DFT results

Compound  Symmetry  Case  Functional  Result
Li2ZnCdP2  P-4m2  -  CHGNet 0.3.0 (machine-learned potential)  volume per atom 17.5 Å³/atom
CrNiP8  P-31c  -  DFT (PBE)  magnetization M 0.00 μB per atom
VMoTiN3  Imm2, #44  external pressure of 6 GPa  SCAN  DOS within ~0.2 eV of E_F 0.598 states/eV per atom
ordered CdSe0.25S0.25Te0.5  Pm, #6  (001) biaxial strain, ε = -2.4%  PET-OMat-S (machine-learned potential)  energy relative to the unstrained structure 7.038 meV per atom; average of the two in-plane principal stresses (tension taken as positive) -1.475 GPa